Formula & Case & Theory & Remark & Result \\
\hline
gas-phase ligand exchange MoH2Cp2 + SiH3N(CH3)2 → MoH(N(CH3)2)Cp2 + SiH4 & - & PBE0-D3(BJ)//ωB97X-D3(BJ) & not checked against measurements & enthalpy change of the reaction at 298 K 87.4 kJ mol⁻¹ \\
dissociative electron ionisation of isolated YO(OH) (products: YO, OH⁺, 2 e⁻) & - & CCSD(T)//ωB97X-D3(BJ) & not checked against measurements & thermochemical threshold Eth(0 K) 17.48 eV \\
bilayer α-In2Se3 with AcBbA BcCaB stacking (tetrahedral sides facing each other) & 8 GPa pressure applied perpendicular to the layers, first letter is the lowest site, anion sites in capitals & optB86b-vdW & not checked against measurements; a layer's own planes slip at some shifts, so it may keep its form only by symmetry; the stacking is a saddle in r2SCAN+rVV10 once the layers' own planes may shear & VBM relative to the vacuum level above -6.590 eV; E_CBM w.r.t. the vacuum above the top surface -6.026 eV \\
the reaction AlH* → Al* + H* on Al/Sc-terminated Al3Sc(111) & - & optB88-vdW//rev-vdW-DF2 & this method puts whole depositions too far uphill & reaction energy for separately adsorbed reactants and products -0.23 eV \\